wurtzite AlN in P63mc, no. 186, Si substitutional on Al neighboring a B substitutional on Al, charge +1, C1 symmetry, local vibrational mode: the highest of 4 by r²SCAN (remark: may lie within the host's longitudinal optical band) => angle of the motion from the c axis (for the defect's B) 70 degrees